When IrCoCu4Al6 in P2/m (at 8 GPa) is calculated with PBEsol, the density of states within about 0.4 eV of the Fermi level is 0.335 states/eV per atom.
When ZrCo6Ge6 in P6/mmm is calculated with PBEsol, the density of states within about 0.4 eV of the Fermi level is 0.732 states/eV per atom.
We ran AM05 on pyrite-type NiS2 in Pa-3 and found that its density of states within about 0.4 eV of the Fermi level is 0.725 states/eV per atom.
We ran AM05 on Mn6SSe4Te in P3m1 (same cell size and shape as Zn6SSe4Te) and found that its density of states within about 0.4 eV of the Fermi level is 0.670 states/eV per atom, its spin polarisation near the Fermi level is -26.15 % and its largest spin moment on one atom is 3.889 μB.
We ran r2SCAN on Ti2Ta2NbVC6 in Amm2 and found that its density of states within about 0.4 eV of the Fermi level is 0.376 states/eV per atom.
When NbW2MoS8 in P3m1 (-1.5% (0001) biaxial strain, out-of-plane dimension fixed) is calculated with LDA, the density of states within about 0.4 eV of the Fermi level is 0.198 states/eV per atom.
When NbCo2 in P6_3/mmc is calculated with r2SCAN, the density of states within about 0.4 eV of the Fermi level is 1.268 states/eV per atom, the spin polarisation near the Fermi level is -11.92 % and the largest spin moment on one atom is 1.580 μB.